Calculated properties

LaBiTi2O6 (space group P4/mmm) by r2SCAN (remark: doubtful: it includes the strain energy of another functional's geometry) → ΔHf -2.84 eV atom⁻¹